With the learned potential PET-MAD, we obtain for Li6AsN in R-3m a MLIP energy of the lowest competing structure found relative to the crystal (both relaxed with the same MLIP) of -194 meV atom⁻¹.